Calculated properties

P migration by the interstitial mechanism in IrO2 (P42/mnm) was studied in RPBE on rescaled r²SCAN geometries (remark: not checked against measurements; reaching this path from the most stable site may cost more), where its 3D migration energy barrier Em without zero-point correction equals 2.79 eV and its Em for 3D diffusion (incl. r2SCAN ZPE) equals 2.75 eV. Within HSE, Al on Ga's site next to Cd on Ga's site in wurtzite GaN (P63mc) (charge 0, spin 1/2, about Cs symmetry, nucleus: Ga with 4 N at 1.94 to 1.95 Å, 3.52 Å from the atom with the most spin) is found to have a nuclear quadrupole coupling constant (NQCC) of gallium-69 of -1.94 MHz, a nuclear quadrupole coupling asymmetry η of 0.63, a net spin within the atom's Voronoi cell of -0.002 electrons, a s contribution to the site's PAW-sphere spin magnetisation of -0.001 electrons, a p-projected spin magnetization within the atom's PAW sphere of -0.002 electrons and a d contribution to the site's PAW-sphere spin magnetisation of 0.001 electrons. Within r²SCAN, N at the O site near the GaN(0001) interface with Al2O3 on top (1.8 Å into the amorphous Al2O3 from interface 2, the N face, (000-1), of GaN against Al2O3, at a site bonded to 3 Al) (remark: one site in one model; one charge is only metastable; the glass itself may hold the carrier; the same calculation in HSE06 missed its lab check) is found to have an Et − Ev (+1/0), GaN of -0.21 eV. Within PBEsol on HSE06 geometries, an O vacancy (charge +2; 3.1 Å into the amorphous SiO2 from the interface; nearest its centre are O at 1.2 Å, O at 1.7 Å and Si at 2.0 Å) in a stack of a-Hf0.5Zr0.5O2/a-SiO2 stack (remark: atoms' shifts narrowly missed their lab check; one small model of the interface; includes a wider rearrangement of the stack) is found to have a defect-induced O 1s BE shift in the initial-state approximation (one atom, 1.2 Å from the defect center) of 0.45 eV, a defect-induced O 1s BE shift in the initial-state approximation (one atom, 1.7 Å from the defect center) of 2.04 eV, a defect-induced Si 2p BE shift in the initial-state approximation (one atom, 2.0 Å from the defect center) of 1.91 eV, a defect-induced Si 2p BE shift in the initial-state approximation (one atom, 2.1 Å from the defect center) of 0.39 eV, a defect-induced O 1s BE shift in the initial-state approximation (one atom, 2.6 Å from the defect center) of 0.37 eV and a defect-induced Si 2p BE shift in the initial-state approximation (one atom, 2.7 Å from the defect center) of 0.46 eV. An O atom (bonded to 1 In and 2 Ga at 1.86 to 2.21 Å) in amorphous mixed oxide of indium, gallium and zinc in the atomic proportions 1:3:2 (defect-free, quenched sample 8) was studied in r²SCAN (remark: such values missed their lab check; a learned potential made the glass), where its ¹⁷O NMR quadrupolar coupling parameter C_Q equals 3.82 MHz and its asymmetry parameter of the nuclear quadrupole interaction equals 0.29. Within PBEsol (partly with r²SCAN force constants) + T-matrix and Boltzmann transport, Cr on Ga's site in zinc-blende GaP (F-43m) (charge -1, 4 unpaired electrons, no free-carrier scattering, 1e20 defects/cm³) (remark: the same calculation in r2SCAN missed its lab check on dopants that give free carriers; leaves out scattering by the defect's spin or reorientation; rough, as its electronic state depends on the k-points; sensitive to a small gap between the defect's levels) is found to have a phonon thermal conductivity at 300 K with the defect's mass mismatch but unchanged force constants of 88.1 W/(m K). Helium trapped by the silicon vacancy in titanium silicide (Ti5Si3) (P6_3/mcm) (He next to 2 Ti, including the vacancy's formation, He taken from He gas, removed Si referred to the pure element) was studied in PBEsol on rescaled r²SCAN geometries (remark: not checked against measurements), where its solution energy without ZPE correction equals 5.36 eV and its energy of solution corrected for zero-point vibrations using r2SCAN frequencies equals 5.43 eV. the In_6 cluster on α-cristobalite SiO2(101) (2.4 OSiMe3/nm², 2.4 OH/nm²) (lowest form found, unreacted with the surface) was studied in r²SCAN+rVV10 (remark: this method missed its lab check; an atom lies within the surface; may include a change of the surface itself; includes the cost of raising sunken adatoms to the surface; rests on an intact structure that is metastable against reacting with the surface), where its E_(N−1) + E1 − EN (adsorbed clusters and isolated adatom) equals 1.67 eV. Within r²SCAN+rVV10, the MoSSe/MoSSe bilayer (AbA BcB, bottom layer Se-Mo-S, top layer S-Mo-Se, both read upward) (under a vertical pressure of 2 GPa, sites lettered from the bottom, anions in capitals) (remark: not checked against measurements) is found to have a distance from the top atomic plane of the lower layer to the bottom atomic plane of the upper layer of 2.862 Å, an electrostatic potential difference (vacuum above minus vacuum below) of -96.1 mV, an ω_shear (rigid layers) of 24.9 cm^-1, a rigid-layer breathing mode frequency of 44.0 cm^-1, a valence band splitting at the K point (top two bands) of 100 meV and an average electrostatic potential at the top-layer atoms relative to the bottom-layer atoms of -93.9 mV. Within HSE06 on r²SCAN geometries, the recoil ejection of OH from the surface of fluorinated monoclinic HfO2(001), with 7.6 bridging F per nm², then modified (added HF: 0.9 per nm²) (kick along the outward normal to the group OH as a whole, which has 2 O-Hf bonds to the surface and whose O lies 0.96 Å below the highest atom, 1.06 nm² cell at 0 K) (remark: not checked against measurements) is found to have an unrelaxed removal energy of neutral OH (all atoms fixed) of 6.28 eV. Within LC-ωPBE-D3(BJ)/SMD//B3LYP-D4, the aqueous oxidation of the Si-Ge bond of Si(OH)2-Ge on an edge of a ten-atom cage cut from silicon and capped with H, as on a (100) face, with Si elsewhere (a cluster model of SiGe) by HO2⁻ (3 further explicit waters, etchant at 1 mol/L, multistep oxidation) (remark: this method missed its lab check) is found to have a Gibbs energy change ΔG for forming the prereaction complex from the separated reactants at 25 °C of -19.3 kJ/mol, a relative Gibbs energy of TS1 (Si-O formation, 25 °C, separated reactants taken as zero) of 27.7 kJ/mol, a relative Gibbs energy of the intermediate adduct (25 °C, separated reactants taken as zero) of 3.2 kJ/mol, a free energy of the second transition state (formation of the Ge-O bond, cleavage of the Si-Ge and O-O bonds and hydrogen transfer) with respect to the isolated reactants at 25 °C of 36.2 kJ/mol and a ΔGPC relative to isolated reactants (T = 25 °C) of -448.0 kJ/mol. the reaction of SiF4 with CH3CH(CH3)OH to form SiF3OCH(CH3)2 and HF in the gas phase was studied in PW6B95-D3(BJ)//ωB97X-D3(BJ), where its enthalpy change of the reaction at 298 K equals 22.7 kJ/mol. A Cl atom (bonded to Ta; one of 5 alike) of intact adsorbed TaCl5 on clean GaAs(110) slab (coverage 0.74 per nm²) was studied in r²SCAN ΔSCF on r²SCAN+rVV10 geometries (remark: not checked against measurements; less sure, as electrons probably drifted into a level that the hole pulls down), where its Cl 2p3/2 CLS relative to gas-phase TaCl5 (Cl bonded to Ta, averaged over 5 atoms) equals -1.97 eV and its CLS_FS of Cl 2p3/2 with respect to Cl bonded to Ta in gaseous TaCl5, a mean over 5 such atoms equals -1.81 eV. Pd migration by the interstitial mechanism in RuSi (Pm-3m) was studied in r²SCAN (remark: not checked against measurements), where its 3D migration barrier equals 0.54 eV, its dissolution energy of Pd at the rate-limiting saddle point (reference: bulk palladium) equals 8.07 eV, its ΔE (true interstitial − most stable form, on a host atom's site) equals 0.54 eV and its migration barrier for purely interstitial diffusion, without occupying a host lattice site equals 0.06 eV. Within HSE06 ΔSCF on r²SCAN geometries, a nearest-neighbor Vac_Se–H_i pair in zinc selenide (ZnSe) (charge -1, atom: Se with 4 Zn at 2.43 to 2.86 Å, 3.7 Å from the defect) (remark: such values missed their lab check, which had only other elements) is found to have a Se 3d core-level binding energy shift from the defect-free crystal of -0.54 eV. Within r²SCAN+rVV10 on rescaled rev-vdW-DF2 geometries, outward diffusion of P at the Al-terminated γ-TiAl(110) surface (indices of the four-atom cell, 1.5 P atoms/nm², from its most stable site up to 2.15 Å deep to that on the surface) (remark: not checked against measurements; the slab may have a lower magnetic state; the saddle leads to a state with a displaced host atom; not the effective barrier, as the route passes a lower minimum that would trap the atom) is found to have a saddle-point energy relative to the initial site, ZPE not included of 0.48 eV. A Si atom (bonded to C and 3 Cl) of intact adsorbed SiMeCl3 on p(2×2)-O/Ir(111) (0.25 ML, fcc hollow) (coverage 0.98 per nm²) was studied in PBEsol ΔSCF on r²SCAN+rVV10 geometries (remark: its lab check passed, but had no case like this; at best metastable, as a reacted form is lower), where its EB(Si 2p3/2) (EF = 0, calibrated to one experimental line) equals 102.33 eV. the reaction Ru(Me-amd)2(CO)2* → Ru(Me-amd)2(CO)* + CO* on Ru(10-15) precovered with 5.9 CO per nm² (1.69 nm² cell, Me-amd: N,N'-dimethylacetamidinate) was studied in optB88-vdW//rev-vdW-DF2 (remark: the same calculation in rev-vdW-DF2 missed its lab check on clean surfaces' barriers; the saddle has no imaginary mode on a rigid slab; any barrier to entering the layer is left out), where its energy of the activated complex relative to the reactant in the gas phase equals -4.52 eV. Within DD-PBE0 on HSE06 geometries, a nearest-neighbor B_Al–H_i pair in aluminum nitride (AlN) (charge 0, spin 1/2, about Cs symmetry, nucleus: B with 3 N at 1.60 Å and 2 Al at 2.45 to 2.46 Å, part of the defect and with the most spin) (remark: this charge is never the stable one) is found to have an isotropic component of the boron-11 hyperfine interaction of 121 MHz, a b(¹¹B) (A∥ = a + 2b) of 35.9 MHz, an e²qQ/h for ¹¹B of -0.27 MHz and a net spin within the atom's Voronoi cell of 0.491 electrons. Within CCSD(T)//ωB97X-D3(BJ), the gas-phase dissociation Se(NH2)(NHtBu) → Se(NH2) + NHtBu (remark: not checked against measurements) is found to have a BDE at 0 K of 2.24 eV. the gas-phase protolysis Ir(acac)(cod) + HCOOH → Ir(HCOO)(cod) + Hacac (Hacac: acetylacetone (enol), acac: acetylacetonate, cod: 1,5-cyclooctadiene) was studied in ωB97X-D3(BJ), where its entropy of the singlet transition state relative to the separated reactants at 298 K and 1 bar equals -174.2 J/(mol K) and its change in zero-point energy on going from the free reactants to the singlet transition state equals -7.5 kJ/mol. An In atom (bonded to 5 O; to 6 O without the defect; 3.55 Å from the defect) at interstitial H (charge -1; as a hydroxyl; nearest metals Zn at 2.5 Å, In at 2.7 Å, Zn at 2.7 Å, Zn at 2.8 Å and In at 3.1 Å) in amorphous In-Ga-Zn oxide (In:Ga:Zn = 2:1:3) was studied in LAK on r²SCAN geometries (remark: such values missed their lab check, which had only other elements; a learned potential made the glass; metals trap two of the electrons, and in HSE06 such forms are almost never as stable as charge +1; includes a lasting rearrangement of the glass; the sign means little, as η is near 1), where its C_Q(¹¹⁵In) equals -219 MHz. A Ga atom (bonded to 5 O at 1.81 to 2.07 Å) in amorphous mixed oxide of indium, gallium and zinc in the atomic proportions 1:4:1 (defect-free, quenched sample 7) was studied in HSE06 on r²SCAN geometries (remark: such values missed their lab check; a learned potential made the glass), where its ⁷¹Ga quadrupolar coupling constant C_Q equals -24.9 MHz. Within HISS, a nearest-neighbor Ge_Si–Zn_Si pair in Si (net spin 2 μB at charge 0 and 1 μB at charge -1) (remark: the spin is unsure; such values missed their lab check) is found to have a Franck–Condon energy EFC in final charge state 0, from the ground-state geometry of initial charge state -1 of 0.16 eV, a Huang–Rhys factor on the q = 0 potential energy surface, starting from the q = -1 structure of 6.4, a ħω_eff, charge state q = 0, along the 0/-1 configuration coordinate of 24 meV, a Franck–Condon energy EFC in final charge state -1, from the ground-state geometry of initial charge state 0 of 0.18 eV, a Huang–Rhys factor on the q = -1 potential energy surface, starting from the q = 0 structure of 6.3 and a ħω_eff, charge state q = -1, along the 0/-1 configuration coordinate of 29 meV. Within transition-state theory with Eckart tunneling on ωB97M-V//ωB97X-D3(BJ), the gas-phase protolysis Sc(acac)3 + HCl → Sc(acac)2Cl + Hacac (Hacac: acetylacetone (enol), acac: acetylacetonate) (remark: this method missed its lab check on rates) is found to have a log10 rate constant (cm3 molecule-1 s-1, 100 °C, high-P limit) of -15.2, a log10 rate constant (cm3 molecule-1 s-1, 200 °C, high-P limit) of -15.0, a log10 rate constant (cm3 molecule-1 s-1, 300 °C, high-P limit) of -14.9 and a log10 rate constant (cm3 molecule-1 s-1, 400 °C, high-P limit) of -14.7. Within optB86b-vdW, an antiparallel bilayer of GaSe-type InS on ZrSe2 in AbC BaaB stacking (sites lettered from the bottom, anions in capitals, strained to a common lattice) (remark: not checked against measurements) is found to have an electrostatic potential difference (vacuum above minus vacuum below) of -82.9 mV, an ω_shear (rigid layers) of 12.4 cm^-1 and a rigid-layer breathing mode frequency of 28.2 cm^-1. a single Au adatom on single-layer MoS2 with its in-plane lattice constant expanded by 3% in both directions was studied in transition-state theory on PBEsol (remark: the same calculation in r2SCAN+rVV10 missed its lab check on barriers; the prefactor is assumed, and may be tenfold off; only a scale, as the barrier is under 3 kT), where its adatom hop rate per path along the easy diffusion direction at 25 °C equals 1.3e+12 s⁻¹, its adatom hop rate per path along the easy diffusion direction at 100 °C equals 2.2e+12 s⁻¹, its adatom hop rate per path along the easy diffusion direction at 250 °C equals 4.5e+12 s⁻¹ and its adatom hop rate per path along the easy diffusion direction at 400 °C equals 7e+12 s⁻¹. Within ωB97M-V/C-PCM//B3LYP-D4, the aqueous cleavage of the Si-O bond of Si(NH2)2(OH)-OSiH3 (a cluster model of silicon oxynitride) by water (helped by NH3) (3 further explicit waters, etchant at 1 mol/L, an alternative to the lowest path found, associative path) (remark: this method missed its lab check) is found to have a ΔG‡(25 °C, largest rise from reactants or any earlier minimum) of 74.0 kJ/mol. Within RPBE on r²SCAN geometries, vacancy-mediated Ta diffusion in zirconium carbide (ZrC) (Fm-3m) (on Zr's site, paired with a vacancy of Zr) (remark: not checked against measurements; a lower path may be missing; activation energies built on it missed their lab check) is found to have a 3D migration barrier of 5.24 eV and a maximum saddle-point energy of the dopant-moving jumps, with the lowest dopant–vacancy pair as zero of 5.05 eV. Within r²SCAN molecular dynamics, a struck Si lattice atom in Si2N2O (sinoite structure, axes c < b < a, bonded to 3 N and 1 O, 200-atom cell at 0 K, kicked along [0.15 0.22 -1], 48° from pointing at a bonded neighbour, on a line that passes 0.8 Å from the N atom 3.1 Å ahead) is found to have a maximum displacement of the primary knock-on atom after a recoil of 35.7 eV of 1.94 Å, a maximum displacement of the primary knock-on atom after a recoil of 42.8 eV of 2.07 Å, a maximum displacement of the primary knock-on atom after a recoil of 51.4 eV of 2.24 Å, a maximum displacement of the primary knock-on atom after a recoil of 56.3 eV of 2.39 Å and a maximum displacement of the primary knock-on atom after a recoil of 61.6 eV of 2.57 Å. An O vacancy (charge 0) in amorphous mixed oxide of indium, gallium and zinc in the atomic proportions 1:2:1 was studied in r²SCAN (remark: not checked against measurements; a learned potential made the glass; with the core hole its sign may differ; some sites include a lasting rearrangement of the glass), where its average over 32 defect sites of the mean initial-state O 1s core-level binding-energy shift of O atoms within 4 Å of the defect, relative to the same atoms without the defect equals 0.00 eV, its minimum over 32 defect sites of the mean initial-state O 1s core-level binding-energy shift of O atoms within 4 Å of the defect, relative to the same atoms without the defect equals -0.19 eV, its initial-state O 1s binding energy shift (averaged over O atoms within 4 Å of the defect, relative to the same atoms in the defect-free structure, maximum of 32 sites) equals 0.18 eV and its 1σ spread of the initial-state O 1s core-level shift over 32 defect sites, each averaged over all O within 4 Å of the defect, referenced to the same atoms without the defect equals 0.08 eV. A nearest-neighbor B_Mg–Li_Mg pair in magnesium oxide (MgO) (charge +1, spin 1/2, about Cs symmetry, nucleus: Mg with 6 O at 2.04 to 2.14 Å, 2.14 Å from the atom with the most spin, mean of 2 alike) was studied in r²SCAN on HSE06 geometries (remark: HSE06, which gave the structure, may spread the hole too far; the isotropic part lacks core polarization), where its isotropic part of the ²⁵Mg hyperfine tensor equals 2.11 MHz and its anisotropic ²⁵Mg hyperfine coupling constant b (A∥ = a + 2b) equals -0.12 MHz.